{"formula": "Ag2ZnSiO4", "sg": "Pc", "case": "-1.5% biaxial strain in the (001) plane", "xc": "revPBE0", "calculated smallest direct gap [eV]": 3.156}